DFT results

[HSE06 hybrid DFT] platinum (Pt), +3% uniaxial strain along [001]: theoretical band gap = 0.00 eV [lab value: unstrained Pt (Fm-3m): band gap 0 eV (a metal, no gap)]
[HSE06 hybrid DFT] wurtzite boron phosphide, -1.6% uniaxial strain along [0001]: theoretical band gap = 1.79 eV [lab value: unstrained BP (F-43m): band gap 2.1 eV (indirect)]